Computed values

1. CdO (Fm-3m, #225): r²SCAN longitudinal speed of sound in a polycrystal 5.199 km/s, transverse speed of sound in a polycrystal 2.531 km/s, elastic Debye temperature 358.5 K; vs experimental value: Debye temperature = 415 K (cubic)
2. HfNbCl6 (Fm-3m, #225): SevenNet-0 (machine-learned potential) longitudinal speed of sound in a polycrystal 4.147 km/s, transverse speed of sound in a polycrystal 2.181 km/s, elastic Debye temperature 233.1 K
3. Li2RbBiI6 (Fm-3m, #225): SevenNet-0 (machine-learned potential) longitudinal speed of sound in a polycrystal 2.943 km/s, transverse speed of sound in a polycrystal 1.303 km/s, elastic Debye temperature 116.5 K
4. TiVO4 (I-4m2, #119), starting structure Pmn2_1: PBEsol longitudinal speed of sound in a polycrystal 7.694 km/s, transverse speed of sound in a polycrystal 3.349 km/s, elastic Debye temperature 507.5 K
5. cubic HgTe (F-43m, #216): PET-OMAD-S (machine-learned potential) longitudinal speed of sound in a polycrystal 2.495 km/s, transverse speed of sound in a polycrystal 1.052 km/s, elastic Debye temperature 108.6 K; vs experimental value: longitudinal speed of sound = 2.76 km/s (298 K), Debye temperature = 142 K (sphalerite, 0 K)
6. hexagonal diamond Si (P63/mmc, #194): PBE longitudinal speed of sound in a polycrystal 8.663 km/s, transverse speed of sound in a polycrystal 5.202 km/s, elastic Debye temperature 626.8 K; vs experimental value: Si (Fd-3m): transverse speed of sound = 5.84 km/s (approximate), Debye temperature = 647 K (calorimetric, low-temperature limit, T to 0 K); Si (cubic, Fd-3m): longitudinal speed of sound = 9 km/s
7. ScAl2 (Fd-3m), on the lattice of ScCo2: PET-OMat-S (machine-learned potential) longitudinal speed of sound in a polycrystal 10.59 km/s, transverse speed of sound in a polycrystal 6.179 km/s, elastic Debye temperature 854.5 K
8. Ga2Al2NP3 (Pm, #6): PET-MAD-S 1.6 (machine-learned potential) longitudinal speed of sound in a polycrystal 7.156 km/s, transverse speed of sound in a polycrystal 4.177 km/s, elastic Debye temperature 531.1 K
9. face-centered cubic Ag: CHGNet 0.3.0 (machine-learned potential) longitudinal speed of sound in a polycrystal 3.110 km/s, transverse speed of sound in a polycrystal 1.300 km/s, elastic Debye temperature 167.2 K; vs experimental value: longitudinal speed of sound = 3600 m/s (typical value), transverse speed of sound = 1590 m/s (from measured elastic properties), Debye temperature = 225 K (fcc, bulk value)
10. GaY3N4 (P-43m): PET-OMat-S (machine-learned potential) longitudinal speed of sound in a polycrystal 5.587 km/s, transverse speed of sound in a polycrystal 2.570 km/s, elastic Debye temperature 337.9 K
11. rock-salt AgCl (Fm-3m, #225): PET-OMat-S (machine-learned potential) longitudinal speed of sound in a polycrystal 3.102 km/s, transverse speed of sound in a polycrystal 1.202 km/s, elastic Debye temperature 144.8 K; vs experimental value: longitudinal speed of sound = 3.114 km/s (rock salt, 295 K, Hill average of single-crystal elastic constants, ultrasonic pulse), transverse speed of sound = 1.194 km/s (rock salt, 295 K, Hill average of single-crystal elastic constants, ultrasonic pulse), Debye temperature = 180 K (calorimetric, fit at T near theta/2)
12. δ-VN, lattice fixed to that of TiN: r²SCAN (remark: doubtful) longitudinal speed of sound in a polycrystal 6.351 km/s, transverse speed of sound in a polycrystal 2.731 km/s, elastic Debye temperature 433.4 K; vs experimental value: unstrained VN (NaCl type, Fm-3m): Debye temperature = 527 K (298 K, diffraction, X-ray Debye-Waller factors)